formula & symmetry & case & theory & shortest Mn–N bond length, q = +3 [Å] & off-center displacement of Mn (charge state +3) [Å] & shortest Mn–N bond length, q = +2 [Å] & off-center displacement of Mn (charge state +2) [Å] & shortest Mn–N bond length, q = +1 [Å] & off-center displacement of Mn (charge state +1) [Å] \\
\hline
Al7BN8 & Cm & Mn on Al's site, an ordered alloy, on the 4b site with 4 N neighbours at a mean 1.90 Å & r2SCAN & 1.70 & 0.12 & 1.73 & 0.14 & 1.79 & 0.12 \\